α-cristobalite SiO2(101) with 4.9 single silanols per nm², band of the Hf-Cl stretch of Cl bonded to Hf (the lower in wavenumber of 2 such; one mode per cell) at the reacting site after the step O-HfCl3* + N2H4 → O-HfCl2(NHNH2)* + HCl (earlier: HfCl4 binds at O-H and loses Cl as HCl), 1.6 nm² cell
functional: r2SCAN+rVV10
remark: the product may have lower forms; less sure, as it couples to atoms that were held
contrib. of named motion to band: 78 %

otherwise H-terminated Si(110), band of the Si-Si stretch of SiH3 bonded to Si (mixed with the motion of the slab's own bonds; Si-Si stretch of SiH2 bonded to two Si; one mode per cell) at the reacting site before the step Si2H5* → SiH* + SiH4(g) (at two bonded surface atoms (Si-Si2H5 and Si-H)), simulation cell of 1.3 nm²
functional: r2SCAN+rVV10
remark: less sure, as it couples to atoms that were held
contrib. of named motion to band: 52 %

(-111) facet of monoclinic HfO2 hydroxylated to 2.3 terminal and 2.3 bridging OH sites per nm², band of the bend of OH bonded to Hf (one mode per cell) at the reacting site before the step OH* + CF3COOH → O2CCF3* + H2O, simulation cell of 1.3 nm²
functional: r2SCAN+rVV10
contrib. of named motion to band: 78 %

β-Si3N4(0001) with 6.0 NH2 and 6.0 NH per nm², band of the rock of NH2 bonded to Hf and Si (one mode per cell) at the reacting site after the step N-HfCl3* + NH3 → N-HfCl2(NH2)* + HCl (earlier: HfCl4 binds at N-H and loses Cl as HCl), 1.5 nm² cell
functional: r2SCAN+rVV10
remark: the product may have lower forms; less sure, as it couples to atoms that were held
contrib. of named motion to band: 28 %